{"formula": "bare InP film surface, (110) orientation", "case": "reaction Ti(NMe2)4 → Ti(NMe2)3* + NMe2* (dissociative adsorption), 1.47 nm² surface cell", "xc": "r2SCAN+rVV10", "remark": "the saddle covers only a later part of the step; the saddle may be that of another motion", "d(Ti–P) at the TS (bond formed) [Å]": 2.57, "d(N–In) at the TS (bond formed) [Å]": 2.13, "TS bond length of the Ti–N bond that is cleaved [Å]": 3.11, "lower bound on ν_imag at the transition state [cm⁻¹]": 43}